Simulation summary

When the gas-phase dissociative electron attachment e⁻ + BMe2(OMe) → BMe2 + OCH3⁻ is calculated with ωB97M-V//ωB97X-D3(BJ) (remark: not checked against measurements), the 0 K thermochemical threshold energy is 4.39 eV.
When an O atom (bonded to 2 In and 1 Ga at 1.83 to 2.19 Å) in a-InGaZnO₄ (low density, 5.53 g/cc) (quenched sample no. 5, free of defects) is calculated with DFT-r2SCAN (remark: such values missed their lab check; a learned potential made the glass), the ¹⁷O quadrupolar coupling constant C_Q is 5.26 MHz and the quadrupolar asymmetry is 0.55.
We ran DFT (LDA) on polar orthorhombic (Pca21) Hf0.75Zr0.25O2 with Sr on 6.25% of the cation sites and compensating vacancies on 3.12% of the O sites (stress-free, one quasi-random Hf23Zr7Sr2O62 cell, single domain, axis 1 the long one and 3 along the polarization as counted from fluorite) (remark: not checked against measurements) and found that its piezoelectric strain coefficient d33 is -3.2 pm/V, its piezoelectric strain coefficient d31 is 0.0 pm/V, its piezoelectric strain coefficient d32 is -3.5 pm/V, its piezoelectric strain coefficient d15 is -1.8 pm/V, its piezoelectric strain coefficient d24 is 6.4 pm/V and its d33,f of a substrate-clamped film along the c axis is -4.38 pm/V.
We ran DFT-r2SCAN on wurtzite-type GaN with indium substituted on 33.3% of the cation sites (fully relaxed, single Ga₃₂In₁₆N₄₈ SQS) (remark: not checked against measurements) and found that its thickness-mode electromechanical coupling coefficient kt² is 2.4 %.
When LaPdIn2 (Cmcm) (r2SCAN structure, axes a < c < b) is calculated with r²SCAN + Boltzmann transport with a constant mean free path (remark: this method missed its lab check; a component's sign depends on the scattering that is assumed), the 295 K ordinary Hall coeff. (low field, B along a, − for electrons, + for holes) is 1.88 ×10⁻¹⁰ m³/C, the ordinary Hall coefficient R0 at 295 K in a weak field parallel to b (negative for electron-like carriers) is 3.09 ×10⁻¹⁰ m³/C, the RH (ordinary, B → 0, B ∥ c, T = 295 K, negative if electron-like) is -0.246 ×10⁻¹⁰ m³/C and the directionally averaged low-field Hall coefficient R0 at T = 295 K is 1.58 ×10⁻¹⁰ m³/C.
We ran PBE0-D3(BJ)//ωB97X-D3(BJ) on e + PH(OH) → OH + PH+ + 2e (dissociative ionization, gas phase) (remark: not checked against measurements) and found that its 0 K thermochemical threshold energy is 13.99 eV.
We ran DFT-HSE06 on a phosphorus-on-aluminum substitution in sapphire (aluminum(III) oxide) (most stable configuration of each charge state) (remark: not checked against measurements) and found that its lowest eigenvalue of the elastic dipole tensor in charge state +2, with the Fermi level at the VBM (positive for lattice expansion) is -9.5 eV, its middle eigenvalue of the elastic dipole tensor, charge state +2, EF at the valence band maximum (positive for lattice expansion) is -9.5 eV and its P_max(q = +2, EF = E_VBM), largest eigenvalue of the elastic dipole tensor (positive = expansion) is 8.0 eV.
When tantalum(III) nitride (P6̄m2, hexagonal) (isostructural with WC, tensile axis [0001], superposed isotropic pressure held at 8 GPa, remaining stresses relaxed, stress and strain with respect to the hydrostatically compressed crystal) is calculated with DFT-r2SCAN (remark: past the first instability in r2SCAN), the enthalpy change ΔH at a tensile strain of 32.5% is 1805.1 meV/atom, the enthalpy change ΔH at a tensile strain of 35% is 2010.1 meV/atom and the enthalpy change ΔH at a tensile strain of 37.5% is 2210.3 meV/atom.
We ran PBEsol on HSE06 geometries on Zr on Si's site in beta-Si3N4 (P63/m) (charge -1, spin 1/2, about Cs symmetry, nucleus: Si with 4 N at 1.65 to 1.75 Å, 3.06 Å from the atom with the most spin, mean of 2 alike) and found that its local spin population from Voronoi analysis is 0.013 electrons.
When one impact of a neutral 4 eV Xe atom on bare (111) face of Pt (impact at 45° to the surface normal on a slab at 0 K, incoming line at perpendicular distances of 1.59 and 1.69 Å from two uppermost Pt atoms, depth positive below the highest host atom and negative above) is calculated with r²SCAN molecular dynamics (remark: one trajectory, not a mean), the distance from the impinging particle to its closest neighbor after 1.3 fs of simulation time is 4.45 Å, the distance from the impinging particle to its closest neighbor after 27.2 fs of simulation time is 3.96 Å, the distance from the impinging particle to its closest neighbor after 53.6 fs of simulation time is 3.51 Å, the distance from the impinging particle to its closest neighbor after 80.2 fs of simulation time is 3.13 Å, the distance from the impinging particle to its closest neighbor after 107.7 fs of simulation time is 2.73 Å and the distance from the impinging particle to its closest neighbor after 137.3 fs of simulation time is 2.38 Å.
When Te on As's site in zinc-blende InAs (F-43m) (with the pure elements as reservoirs) is calculated with DFT-HSE06 (remark: not checked against measurements), the defect formation enthalpy with the Fermi energy at midgap is -0.46 eV, the favoured charge state with the Fermi energy at the middle of the band gap is 1 e and the E_form at the VBM (q = +1) is -0.68 eV.
When a substitutional fluorine impurity in diamond (carbon) (charge state +2, 1 unpaired electron, free-carrier scattering neglected) is calculated with HSE06 (partly with r²SCAN force constants) + T-matrix and Boltzmann transport (remark: the same calculation in r2SCAN missed its lab check on dopants that give free carriers; leaves out scattering by the defect's spin or reorientation; from a small supercell, whose images affect the defect strongly), the lattice thermal conductivity κL (300 K, 1e17 defects/cm³) is 2590 W m-1 K-1, the κL at 300 K with 1 × 10¹⁸ defects/cm³ is 2420 W m-1 K-1, the phonon thermal conductivity at 300 K and a defect density of 1 × 10¹⁹ cm⁻³ is 1660 W m-1 K-1 and the lattice thermal conductivity (LTC) with 1 × 10^20 defects/cm^3 at T = 300 K is 645 W m-1 K-1.
When substitutional N on the C site at the (6,2) double Shockley stacking fault on the (0001) plane in carborundum (P6₃mc, hexagonal) (4H polytype, Zhdanov notation read towards the Si face, charge state +1) is calculated with r²SCAN (VASP) (remark: not checked against measurements; uncertain by about 0.01 eV from the potential step across the fault), the segregation energy (on the site nearest the fault plane, negative if bound, from the bulk's hexagonal site, from the side of the polar fault on which the guest's energy is lower) is 0.157 eV and the segregation energy (on the lowest site near the fault, negative if bound, from the bulk's hexagonal site, from the side of the polar fault on which the guest's energy is lower) is 0.039 eV.
When the (101) surface of α-cristobalite SiO₂ with NH₂ at a coverage of 4.9 nm⁻² is calculated with HSE06 ΔSCF on r²SCAN+rVV10 geometries (remark: its lab check passed, but had no case like this; one of several forms of this termination; the surface is metastable, as it has a lower form), the Si 2p3/2 core-level binding energy of an interior atom about 4 Å below the surface (relative to vacuum, calibrated against one experimental peak) is 107.04 eV and the O 1s core-level binding energy of an interior atom about 4 Å below the surface (relative to vacuum, calibrated against one experimental peak) is 536.30 eV.
We ran ωB97M-V/SMD//B3LYP-D4 on the third intermediate in the aqueous oxidation of the Si-P bond of SiH2(OH)-PH2 (a cluster model of phosphorus-doped silicon) by peracetic acid (3 further explicit waters, etchant at 1 mol/L, multistep oxidation; at this point: with the bond whole after the oxidant has split) and found that its WBI of the Si–P bond to the leaving group is 0.81, its intrinsic atomic orbital partial charge on the central silicon atom is 0.99 e and its intrinsic atomic orbital (IAO) charge of the departing phosphorus is 0.99 e.
We ran r²SCAN+rVV10//rev-vdW-DF2 on the reaction Ru(tmm)(CO)3(g) + 11/2 O2(g) → Ru(s) + 7 CO2(g) + 3 H2(g) (tmm: trimethylenemethane) (remark: this method missed its lab check, putting depositions too far uphill) and found that its ΔE_elec of reaction is -22.59 eV, its ΔrG at 200 °C, pi = 1 bar for every gas is -24.65 eV, its ΔrG at 300 °C, pi = 1 bar for every gas is -25.00 eV and its ΔrG at 400 °C, pi = 1 bar for every gas is -25.37 eV.
We ran ωB97M(2)//PBE0-D3(BJ) on the gas-phase reaction Sb(OMe)3 + NH3 → Sb(NH2)(OMe)2 + MeOH (remark: not checked against measurements; the barrier from the reactants' complex may be much higher) and found that its one-step barrier height in enthalpy at 298 K with respect to the free reactants is 55.5 kJ/mol.
When P42/nmc-phase ZrO₂ with 12.5% Gd and 6.25% Ge cation substitution, compensated by vacancies on 3.12% of the O sites (fully relaxed, single Zr₂₆Gd₄Ge₂O₆₂ SQS) is calculated with DFT-r2SCAN (remark: the same calculation in r2SCAN+rVV10 missed its lab check; the polar phase is strongly distorted), the total energy difference with respect to the polar Pca2_1 polymorph is -45.8 meV per formula unit.
We ran DFT-PBEsol on Cu2Al3 (P-3m1) (remark: not checked against measurements) and found that its total Fermi surface area, summed over both spins is 23.2 Å⁻², its ⟨vF⟩ is 10.2 ×10⁵ m/s and its density of states at the Fermi level is 0.230 states/(eV atom).
When the gas-phase dissociative ionization e⁻ + Si(iBu)F2 → SiF2⁺ + iBu + 2 e⁻ is calculated with CCSD(T)//ωB97X-D3(BJ) (remark: not checked against measurements), the 0 K thermochemical threshold energy is 12.39 eV.
We ran HSE06 on r²SCAN geometries on an O atom (bonded to 3 In and 1 Zn; 2.42 Å from the defect) at interstitial H (charge +1; as a hydroxyl; nearest metals Zn at 2.4 Å, Zn at 2.6 Å, In at 2.7 Å, In at 2.7 Å and In at 2.8 Å) in amorphous In-Ga-Zn-O (In:Ga:Zn = 2:2:1) (remark: such values missed their lab check; a learned potential made the glass) and found that its ¹⁷O quadrupolar coupling constant C_Q is 2.58 MHz.
We ran optB88-vdW//r²SCAN+rVV10 on the reaction MoCl5 → MoCl4* + Cl* at a full inhibitor layer of butanethiol (bound by BuSH + OH* → C4H9S* + H2O; 5.7 per nm²) on OH-terminated wz-CoO(0001), 5.7 bridge-bonded OH per nm², a model for cobalt's native oxide (1.40 nm² supercell) (remark: not checked against measurements; a higher saddle may lie on the way; a surface atom is drawn up, over an unknown barrier; from a constrained structure, not a true saddle; its electronic state is in doubt; the top may be a constrained point on the way into the layer; this method nearly closes the oxide's gap) and found that its ΔETS (vs. separated reactants) is 1.52 eV and its transition-state destabilization by the inhibitor (positive if raised), inhibited minus uninhibited surface at their respective best sites is 5.48 eV.
We ran rev-vdW-DF2//r²SCAN+rVV10 on the reaction ZrCl4 → ZrCl3* + Cl* on a-HfO₂ slab with 6.7 surface OH per nm² (1.19 nm² supercell) (remark: not checked against measurements; one patch of a glass that a learned potential made) and found that its energy of the adsorbed products relative to the separated reactants is -1.86 eV.
When the elementary step SiClF₃* → SiClF₂* + F* on the Ru/Si-terminated (110) surface of RuSi in the CsCl structure type is calculated with harmonic transition-state theory on optB88-vdW//rev-vdW-DF2 (remark: the same calculation in rev-vdW-DF2 missed its lab check on barriers; the saddle is mainly another motion than the bond's breaking), the decadic logarithm of the forward rate coefficient in s⁻¹ at 200 °C is 2.5, the decadic logarithm of the forward rate coefficient in s⁻¹ at 300 °C is 4.1, the decadic logarithm of the forward rate coefficient in s⁻¹ at 400 °C is 5.2, the log10 of the reverse rate coefficient in s⁻¹ per surface site at 300 °C, for unit coverages of the reacting species is -0.8 and the log10 γ at 300 °C, γ = reaction probability per gas-surface collision is -8.8.